Simulation summary

a-Se₇₁Ga₂₉ by r²SCAN+rVV10 (remark: a learned potential made the glass) -> density 4.576 g/cm³, Young's modulus 24.7 GPa, mean coordination 2.86, mean bond length 2.422 Å, formation energy -0.392 eV/atom